Calculated properties

With rev-vdW-DF2, we obtain for trigonal As4GeSe7 (P-3m1) a net magnetic moment μ of 0.00 Bohr magnetons per atom.

With r2SCAN+rVV10, we obtain for orthorhombic AuBaSn (Imm2) a net magnetic moment μ of 0.00 Bohr magnetons per atom.